Simulation summary

Crystal  Symmetry  Theory  Remark  Result
MnTe5  Cmmm  r2SCAN+rVV10  elastically unstable  elastic constant (C11) 68.7 GPa; elastic constant (C12) 22.2 GPa; elastic constant (C13) 6.5 GPa; elastic constant (C22) 35.7 GPa; elastic constant (C23) 0.0 GPa; elastic constant (C33) 141 GPa
nickel phosphorus triselenide  C2/m, monoclinic  r2SCAN+rVV10  -  elastic constant (C11) 132 GPa; elastic constant (C12) 33.9 GPa; elastic constant (C13) 7.1 GPa; elastic constant (C22) 132 GPa; elastic constant (C23) 7.8 GPa; elastic constant (C33) 35.1 GPa
MgNiP2O7  C2, monoclinic  r2SCAN+U  -  elastic constant (C44) 109 GPa; elastic constant (C55) 75.3 GPa; elastic constant (C66) 38.0 GPa; elastic constant (C15) 13.9 GPa; elastic constant (C25) 18.3 GPa; elastic constant (C35) 13.8 GPa
BaCrNiAs2  I-4m2, tetragonal  r2SCAN meta-GGA  -  elastic constant (C11) 130 GPa; elastic constant (C12) 27.2 GPa; elastic constant (C13) 44.4 GPa; elastic constant (C33) 96.2 GPa; elastic constant (C44) 38.8 GPa; elastic constant (C66) 47.1 GPa
BaCaSi  Pnma, orthorhombic  r2SCAN meta-GGA  -  elastic constant (C11) 60.3 GPa; elastic constant (C12) 15.8 GPa; elastic constant (C13) 23.7 GPa; elastic constant (C22) 62.9 GPa; elastic constant (C23) 24.9 GPa; elastic constant (C33) 47.7 GPa
C11H19ClNNbOSi  P-1, triclinic  r2SCAN+rVV10  -  elastic constant (C24) 0.1 GPa; elastic constant (C25) -0.7 GPa; elastic constant (C26) 1.3 GPa; elastic constant (C34) 1.3 GPa; elastic constant (C35) -0.1 GPa; elastic constant (C36) 0.1 GPa
Li2SrCeF8  I-4, tetragonal  r2SCAN meta-GGA  -  elastic constant (C16) 10.3 GPa
ordered CaTe0.8Se0.2  Immm, orthorhombic  r2SCAN+rVV10  -  elastic constant (C11) 80.4 GPa; elastic constant (C12) 15.0 GPa; elastic constant (C13) 35.3 GPa; elastic constant (C22) 99.5 GPa; elastic constant (C23) 15.0 GPa; elastic constant (C33) 80.4 GPa
C10H18O4  P-1, triclinic  r2SCAN+rVV10  -  elastic constant (C24) -6.6 GPa; elastic constant (C25) 2.9 GPa; elastic constant (C26) -8.4 GPa; elastic constant (C34) -3.9 GPa; elastic constant (C35) 0.2 GPa; elastic constant (C36) -3.0 GPa
Nb3TeI4Cl3  P3m1, trigonal  r2SCAN+rVV10  -  elastic constant (C11) 83.0 GPa; elastic constant (C12) 21.7 GPa; elastic constant (C13) 4.7 GPa; elastic constant (C33) 28.5 GPa; elastic constant (C44) 5.4 GPa; elastic constant (C14) 0.1 GPa
KZrS2  R-3m, rhombohedral  r2SCAN meta-GGA  -  elastic constant (C11) 120 GPa; elastic constant (C12) 31.1 GPa; elastic constant (C13) 35.8 GPa; elastic constant (C33) 107 GPa; elastic constant (C44) 41.7 GPa; elastic constant (C14) 18.0 GPa
Ca9In4  I4/m, tetragonal  r2SCAN meta-GGA  -  elastic constant (C16) -2.7 GPa
CsRe(H3PO4)(HPO4)2  P-1, triclinic  r2SCAN meta-GGA  -  elastic constant (C45) 0.3 GPa; elastic constant (C46) -2.8 GPa; elastic constant (C56) 2.0 GPa
Ti4CuO2  Cmcm, orthorhombic  r2SCAN meta-GGA  -  elastic constant (C44) 91.4 GPa; elastic constant (C55) 112 GPa; elastic constant (C66) 130 GPa
Ca2GeP2  P2_1/c, monoclinic  r2SCAN meta-GGA  -  elastic constant (C44) 33.2 GPa; elastic constant (C55) 29.4 GPa; elastic constant (C66) 32.7 GPa; elastic constant (C15) 6.9 GPa; elastic constant (C25) -13.3 GPa; elastic constant (C35) 10.6 GPa
La4RhTe2Se  P2/m  r2SCAN+rVV10  -  elastic constant (C46) 13.8 GPa
CuGaSnS4  I-4  r2SCAN meta-GGA  -  elastic constant (C16) 1.0 GPa
PtAu2  P-3m1, trigonal  r2SCAN meta-GGA  -  elastic constant (C11) 266 GPa; elastic constant (C12) 158 GPa; elastic constant (C13) 157 GPa; elastic constant (C33) 247 GPa; elastic constant (C44) 23.3 GPa; elastic constant (C14) -9.7 GPa
CsAuSe3  C2/c, monoclinic  r2SCAN+rVV10  -  elastic constant (C44) 9.0 GPa; elastic constant (C55) 15.4 GPa; elastic constant (C66) 9.5 GPa; elastic constant (C15) -12.2 GPa; elastic constant (C25) 6.9 GPa; elastic constant (C35) -7.4 GPa
BaPd(SO4)2  C2/m, monoclinic  r2SCAN meta-GGA  -  elastic constant (C11) 21.9 GPa; elastic constant (C12) 17.9 GPa; elastic constant (C13) 18.8 GPa; elastic constant (C22) 158 GPa; elastic constant (C23) 39.6 GPa; elastic constant (C33) 51.0 GPa
ZnInGa2  P4/mmm, tetragonal  r2SCAN meta-GGA  -  elastic constant (C11) 66.6 GPa; elastic constant (C12) 53.6 GPa; elastic constant (C13) 48.5 GPa; elastic constant (C33) 57.8 GPa; elastic constant (C44) 3.5 GPa; elastic constant (C66) 7.5 GPa
sidorenkite (sodium manganese carbonophosphate)  -  r2SCAN+U  -  elastic constant (C11) 97.3 GPa; elastic constant (C12) 27.3 GPa; elastic constant (C13) 46.3 GPa; elastic constant (C22) 118 GPa; elastic constant (C23) 51.9 GPa; elastic constant (C33) 149 GPa
HfVGe  I4/mmm, tetragonal  r2SCAN meta-GGA  -  elastic constant (C11) 198 GPa; elastic constant (C12) 127 GPa; elastic constant (C13) 80.2 GPa; elastic constant (C33) 314 GPa; elastic constant (C44) 100 GPa; elastic constant (C66) 158 GPa
farringtonite-type MgCo2(PO4)2  -  r2SCAN+U  -  elastic constant (C11) 209 GPa; elastic constant (C12) 78.0 GPa; elastic constant (C13) 72.2 GPa; elastic constant (C22) 133 GPa; elastic constant (C23) 40.2 GPa; elastic constant (C33) 114 GPa